α-cristobalite SiO2(101) with 4.9 single silanols per nm², band of the Si-O stretch of OH bonded to Si (mixed with the motion of the slab's own bonds; 2 modes per cell) at the reacting site after the step O-HfI3* + H2O → O-HfI2(OH)* + HI (earlier: HfI4 binds at O-H and loses I as HI), 1.6 nm² cell by rev-vdW-DF2 (remark: not checked against measurements; the product may have lower forms) → out-of-plane IR intensity per cell 9.0 km/mol